crystal	symmetry	case	theory	density of states N(E) averaged over approximately E$_F$ ± 0.2 eV [states/eV per atom]	mean Fermi speed [10⁵ m/s]
WMoN	R3m	at 6 GPa	WC	0.540	4.113